Computed values

Q: What does BEEF-vdW give for the (110) surface of tetragonal Ni2Co5Mn3 [P4/mmm, #123] (5.2 Å film) (remark: not the ground state; doubtful: it includes the strain energy of another functional's geometry)?
A: The surface energy per unit area is 1.96 J/m2.

Q: What does DFT (r2SCAN) give for the (110) surface of tetragonal PtRhW [I4mm, #107] (7.8 Å film)?
A: The surface energy per unit area is 2.82 J/m2.

Task: estimate the DFT (r2SCAN) result for the (10-10) surface of trigonal Mn2TiO6 [P-31m, #162] (4.1 Å film) (remark: not the ground state).
Answer: surface energy per unit area 2.40 J/m2

Task: estimate the hybrid DFT (HSE06) result for the (10-10) surface of rhombohedral CaC6 (6.2 Å film) (remark: doubtful: it includes the strain energy of another functional's geometry).
Answer: surface energy per unit area 2.65 J/m2

Task: estimate the vdW-DF2 result for the (11-20) surface of trigonal Hf4CN3 [P-3m1, #164] (7.9 Å film) (remark: doubtful: it includes the strain energy of another functional's geometry).
Answer: surface energy per unit area 2.41 J/m2

Task: estimate the DFT-PBEsol result for the (100) surface of orthorhombic CoBaO3 [Cmcm, #63] (11.4 Å film) (remark: doubtful).
Answer: surface energy per unit area 0.54 J/m2

Task: estimate the hybrid DFT (HSE06) result for the (10-11) surface of AlB2-type HfB2 (6.4 Å film) (remark: doubtful: it includes the strain energy of another functional's geometry).
Answer: surface energy per unit area 3.17 J/m2

Q: What does DFT-PBEsol give for the (10-10) surface of hexagonal AlCuCe [P-62m, #189] (5.9 Å film)?
A: The surface energy per unit area is 1.47 J/m2.

Task: estimate the hybrid DFT (HSE06) result for the (10-10) surface of Zr3Au3Cu2 [P-62m] (17.8 Å film) (remark: doubtful: it includes the strain energy of another functional's geometry).
Answer: surface energy per unit area 1.55 J/m2

Q: What does DFT (r2SCAN) give for the (10-10) surface of hexagonal ZnTi3N [P63/mmc, #194] (19.6 Å film)?
A: The surface energy per unit area is 2.13 J/m2.

Task: estimate the r²SCAN+rVV10 result for the (110) surface of SrMgLaIn [F-43m] (5.6 Å film).
Answer: surface energy per unit area 0.69 J/m2

Q: What does MACE-MPA-0 (machine-learned potential) give for the (110) surface of orthorhombic ordered Hf0.5Ti0.5Se2 [Imma, #74] (10.3 Å film)?
A: The surface energy per unit area is 0.28 J/m2.

Q: What does hybrid DFT (HSE06) give for the (111) surface of cubic ordered Ba0.5Sr0.5 [Fd-3m, #227] (11.0 Å film) (remark: doubtful: it includes the strain energy of another functional's geometry)?
A: The surface energy per unit area is 0.41 J/m2.

Task: estimate the r²SCAN+SOC result for the (11-20) surface of Sc2Pd3Sn2 [R3m] (11.3 Å film) (remark: doubtful: it includes the strain energy of another functional's geometry).
Answer: surface energy per unit area 1.27 J/m2

Task: estimate the hybrid DFT (HSE06) result for the (100) surface of monoclinic Cu7Au3 [C2/m, #12] (6.6 Å film) (remark: doubtful: it includes the strain energy of another functional's geometry).
Answer: surface energy per unit area 1.28 J/m2

Task: estimate the DFT (r2SCAN) result for the (100) surface of tetragonal Ga3CuBa [I4mm, #107] (4.4 Å film).
Answer: surface energy per unit area 0.83 J/m2

Q: What does BEEF-vdW give for the (100) surface of monoclinic Pd7Sc3 [C2/m, #12] (21.1 Å film) (remark: doubtful: it includes the strain energy of another functional's geometry)?
A: The surface energy per unit area is 1.41 J/m2.

Task: estimate the DFT-PBEsol result for the (110) surface of tetragonal AlPd2Zr2Sb [I-42d, #122] (4.4 Å film).
Answer: surface energy per unit area 1.75 J/m2

Task: estimate the DFT-PBEsol result for the (010) surface of orthorhombic Rh3Ta2 [Fdd2, #43] (9.8 Å film).
Answer: surface energy per unit area 3.02 J/m2

Task: estimate the vdW-DF2 result for the (11-20) surface of SrAuP [P-6m2] (8.5 Å film) (remark: doubtful: it includes the strain energy of another functional's geometry).
Answer: surface energy per unit area 0.80 J/m2

Task: estimate the SG4 result for the (001) surface of orthorhombic ZnNi2Y [Pmma, #51] (13.0 Å film) (remark: doubtful: it includes the strain energy of another functional's geometry).
Answer: surface energy per unit area 1.06 J/m2

Task: estimate the vdW-DF-cx result for the (110) surface of cubic PtLa [Fm-3m, #225] (4.2 Å film) (remark: doubtful: it includes the strain energy of another functional's geometry).
Answer: surface energy per unit area 1.17 J/m2

Q: What does AM05 give for the (10-11) surface of CaMg2P2O8 [P-3] (3.8 Å film) (remark: doubtful: it includes the strain energy of another functional's geometry)?
A: The surface energy per unit area is 0.49 J/m2.

Task: estimate the PET-OMAD-S (machine-learned potential) result for the (10-10) surface of hexagonal RuV3Zr2 [P63/mmc, #194] (13.6 Å film).
Answer: surface energy per unit area 2.19 J/m2

Q: What does MACE-MPA-0 (machine-learned potential) give for the (100) surface of NiAl2 [C2/m] (6.4 Å film)?
A: The surface energy per unit area is 1.06 J/m2.

Q: What does MACE-MPA-0 (machine-learned potential) give for the (100) surface of orthorhombic In5Sr [Cmmm, #65] (4.7 Å film)?
A: The surface energy per unit area is 0.45 J/m2.

Q: What does SevenNet-l3i5 (machine-learned potential) give for the (110) surface of Y5NiAu4 [P4/mmm] (5.0 Å film)?
A: The surface energy per unit area is 0.67 J/m2.

Task: estimate the DFT (r2SCAN) result for the (001) surface of orthorhombic RhTaP [Pnma, #62] (3.6 Å film).
Answer: surface energy per unit area 2.23 J/m2

Task: estimate the DFT (LDA) result for the (110) surface of tetragonal AlAgZr [I4mm, #107] (10.7 Å film) (remark: doubtful: it includes the strain energy of another functional's geometry).
Answer: surface energy per unit area 1.70 J/m2

Q: What does DFT (r2SCAN) give for the (11-20) surface of AlBiS2 [R-3m] (8.7 Å film)?
A: The surface energy per unit area is 0.54 J/m2.

Task: estimate the HSE12s result for the (10-10) surface of hexagonal Ni5Pd [P-62m, #189] (3.8 Å film) (remark: doubtful: it includes the strain energy of another functional's geometry).
Answer: surface energy per unit area 1.33 J/m2

Q: What does PET-OMAD-S (machine-learned potential) give for the (001) surface of TaAlB [Cmcm] (6.2 Å film)?
A: The surface energy per unit area is 2.77 J/m2.